Calculated properties

r2SCAN meta-GGA predicts that Mg₃NiRh₂In₃ (No. 189) has a bare Drude plasma energy of 4.99 eV, a lowest bare plasma energy over all polarisations of 3.89 eV, an energy of the lowest plasmon mode of 13.42 eV, a plasmonic quality factor −ε_1/ε_2 at 633 nm of 0.48, a solar absorptance of an opaque sample of 34 % and a luminous transmittance of a 10 nm thick film of 32 %.
r2SCAN meta-GGA predicts that Ta₂Pd₄Pt (No. 12) has a bare Drude plasma energy of 3.53 eV, a lowest bare plasma energy over all polarisations of 2.70 eV, an energy of the lowest plasmon mode of 22.74 eV, a solar absorptance of an opaque sample of 47 %, a luminous transmittance of a 10 nm thick film of 18 % and a width of the hyperbolic frequency range of 0.00 eV.
r2SCAN meta-GGA gives Ni₇Si₃ (No. 12) a bare Drude plasma energy of 3.84 eV, a lowest bare plasma energy over all polarisations of 3.18 eV, an energy of the lowest plasmon mode of 20.79 eV, a plasmonic quality factor −ε_1/ε_2 at 633 nm of 0.20, a solar absorptance of an opaque sample of 41 % and a luminous transmittance of a 10 nm thick film of 27 %.
r2SCAN meta-GGA predicts that Sc₅Rh₆Al (No. 71) has a bare Drude plasma energy of 3.38 eV, a lowest bare plasma energy over all polarisations of 3.26 eV, an energy of the lowest plasmon mode of 12.33 eV, a plasmonic quality factor −ε_1/ε_2 at 633 nm of 0.41, a solar absorptance of an opaque sample of 42 % and a luminous transmittance of a 10 nm thick film of 41 %.
r2SCAN meta-GGA predicts that LaNiRhSbAs (No. 129) has a bare Drude plasma energy of 2.85 eV, a lowest bare plasma energy over all polarisations of 2.11 eV, an energy of the lowest plasmon mode of 16.01 eV, a solar absorptance of an opaque sample of 46 %, a luminous transmittance of a 10 nm thick film of 27 % and a width of the hyperbolic frequency range of 0.00 eV.
r2SCAN meta-GGA gives YNi₄In (No. 216) a bare Drude plasma energy of 3.18 eV, an energy of the lowest plasmon mode of 13.86 eV, a plasmonic quality factor −ε_1/ε_2 at 633 nm of 0.47, a solar absorptance of an opaque sample of 39 %, a luminous transmittance of a 10 nm thick film of 33 % and a ⟨ε_2^inter⟩ (800–2500 nm) of 53.
r2SCAN meta-GGA gives LaSc₂O₄ (No. 63) a bare Drude plasma energy of 2.86 eV, a lowest bare plasma energy over all polarisations of 1.59 eV, an energy of the lowest plasmon mode of 1.95 eV, an interband absorption edge of 0.48 eV, a width of the transparent region above the plasmon frequency of 0.38 eV and a solar absorptance of an opaque sample of 64 %.
r2SCAN meta-GGA predicts that Zr5ZnBi3 (P63/mcm) has a bare Drude plasma energy of 2.48 eV, a lowest bare plasma energy over all polarisations of 2.32 eV, an energy of the lowest plasmon mode of 16.79 eV, a solar absorptance of an opaque sample of 46 %, a luminous transmittance of a 10 nm thick film of 27 % and a width of the hyperbolic frequency range of 0.00 eV.
r2SCAN meta-GGA predicts that Zr₃CoCu₂ (No. 65) has a bare Drude plasma energy of 4.25 eV, a lowest bare plasma energy over all polarisations of 4.00 eV, an energy of the lowest plasmon mode of 14.32 eV, a plasmonic quality factor −ε_1/ε_2 at 633 nm of 0.08, a solar absorptance of an opaque sample of 44 % and a luminous transmittance of a 10 nm thick film of 31 %.
r2SCAN meta-GGA predicts that La₆CoIr₂Pd (No. 146) has a bare Drude plasma energy of 2.15 eV, a lowest bare plasma energy over all polarisations of 2.08 eV, an energy of the lowest plasmon mode of 10.53 eV, a solar absorptance of an opaque sample of 46 %, a luminous transmittance of a 10 nm thick film of 27 % and a width of the hyperbolic frequency range of 0.00 eV.
r2SCAN meta-GGA gives Y₆AlSe₃S₂ (No. 12) a bare Drude plasma energy of 3.54 eV, a lowest bare plasma energy over all polarisations of 2.77 eV, an energy of the lowest plasmon mode of 16.78 eV, a plasmonic quality factor −ε_1/ε_2 at 633 nm of 0.30, a solar absorptance of an opaque sample of 49 % and a luminous transmittance of a 10 nm thick film of 54 %.
r2SCAN meta-GGA predicts that Zr₃InN (No. 127) has a bare Drude plasma energy of 2.22 eV, a lowest bare plasma energy over all polarisations of 2.13 eV, an energy of the lowest plasmon mode of 15.68 eV, a solar absorptance of an opaque sample of 47 %, a luminous transmittance of a 10 nm thick film of 22 % and a width of the hyperbolic frequency range of 0.00 eV.
r2SCAN meta-GGA predicts that ScZrIrZn (No. 216) has a bare Drude plasma energy of 2.81 eV, an energy of the lowest plasmon mode of 14.41 eV, a plasmonic quality factor −ε_1/ε_2 at 633 nm of 0.11, a solar absorptance of an opaque sample of 48 %, a luminous transmittance of a 10 nm thick film of 40 % and a ⟨ε_2^inter⟩ (800–2500 nm) of 37.
r2SCAN meta-GGA gives CaRh₂Ge₂ (No. 139) a bare Drude plasma energy of 4.36 eV, a lowest bare plasma energy over all polarisations of 3.83 eV, an energy of the lowest plasmon mode of 14.58 eV, a solar absorptance of an opaque sample of 47 %, a luminous transmittance of a 10 nm thick film of 32 % and a width of the hyperbolic frequency range of 0.00 eV.
r2SCAN meta-GGA gives Sc2NTe (R-3m) a bare Drude plasma energy of 3.41 eV, a lowest bare plasma energy over all polarisations of 1.16 eV, an energy of the lowest plasmon mode of 17.40 eV, a solar absorptance of an opaque sample of 59 %, a luminous transmittance of a 10 nm thick film of 39 % and a width of the hyperbolic frequency range of 0.37 eV.
r2SCAN meta-GGA predicts that Ca2RhPtP2 (Pmc21) has a bare Drude plasma energy of 2.67 eV, a lowest bare plasma energy over all polarisations of 1.94 eV, an energy of the lowest plasmon mode of 16.47 eV, a solar absorptance of an opaque sample of 57 %, a luminous transmittance of a 10 nm thick film of 31 % and a width of the hyperbolic frequency range of 0.00 eV.
r2SCAN meta-GGA gives Dy₂Cu₂In (No. 127) a bare Drude plasma energy of 3.92 eV, a lowest bare plasma energy over all polarisations of 3.27 eV, an energy of the lowest plasmon mode of 13.41 eV, a plasmonic quality factor −ε_1/ε_2 at 633 nm of 0.13, a solar absorptance of an opaque sample of 41 % and a luminous transmittance of a 10 nm thick film of 34 %.
r2SCAN meta-GGA predicts that Ni2In-type MnNiGe has a bare Drude plasma energy of 3.40 eV, an energy of the lowest plasmon mode of 17.76 eV, a solar absorptance of an opaque sample of 46 %, a luminous transmittance of a 10 nm thick film of 21 % and a ⟨ε_2^inter⟩ (800–2500 nm) of 28.
r2SCAN meta-GGA predicts that VWRhPt (No. 47) has a bare Drude plasma energy of 6.15 eV, a lowest bare plasma energy over all polarisations of 6.08 eV, a solar absorptance of an opaque sample of 36 %, a luminous transmittance of a 10 nm thick film of 11 %, a width of the hyperbolic frequency range of 0.00 eV and a ⟨ε_2^inter⟩ (800–2500 nm) of 31.
r2SCAN meta-GGA predicts that MgTa5Ir6 (Immm) has a bare Drude plasma energy of 3.01 eV, a lowest bare plasma energy over all polarisations of 1.78 eV, a solar absorptance of an opaque sample of 43 %, a luminous transmittance of a 10 nm thick film of 15 %, a width of the hyperbolic frequency range of 0.11 eV and a ⟨ε_2^inter⟩ (800–2500 nm) of 33.
r2SCAN meta-GGA gives Ba₂AgZn₂ (No. 12) a bare Drude plasma energy of 2.68 eV, a lowest bare plasma energy over all polarisations of 2.19 eV, an energy of the lowest plasmon mode of 7.41 eV, a plasmonic quality factor −ε_1/ε_2 at 633 nm of 1.1, a solar absorptance of an opaque sample of 34 % and a luminous transmittance of a 10 nm thick film of 45 %.
r2SCAN meta-GGA gives YPdAl₁₁ (No. 12) a bare Drude plasma energy of 6.01 eV, a lowest bare plasma energy over all polarisations of 4.87 eV, an energy of the lowest plasmon mode of 15.54 eV, a plasmonic quality factor −ε_1/ε_2 at 633 nm of 0.92, a solar absorptance of an opaque sample of 20 % and a luminous transmittance of a 10 nm thick film of 12 %.
r2SCAN meta-GGA predicts that ordered Cu₃Sn₀.₅Ge₀.₅ (No. 25) has a bare Drude plasma energy of 6.90 eV, a lowest bare plasma energy over all polarisations of 6.48 eV, an energy of the lowest plasmon mode of 15.59 eV, a solar absorptance of an opaque sample of 31 %, a luminous transmittance of a 10 nm thick film of 22 % and a width of the hyperbolic frequency range of 0.00 eV.
r2SCAN meta-GGA predicts that HfTiZn₂In (No. 38) has a bare Drude plasma energy of 3.31 eV, a lowest bare plasma energy over all polarisations of 2.84 eV, an energy of the lowest plasmon mode of 14.85 eV, a solar absorptance of an opaque sample of 46 %, a luminous transmittance of a 10 nm thick film of 25 % and a width of the hyperbolic frequency range of 0.00 eV.